Computed values

TlDy2InSe4 in R-3m | HSE06 hybrid DFT (remark: 4f levels left out) | calculated least direct gap 2.25 eV | calculated band gap with spin-orbit coupling 1.34 eV
intermetallic Ca7Al in P4/mmm, tetragonal | r2SCAN meta-GGA | magnetic moment 0.00 μB per atom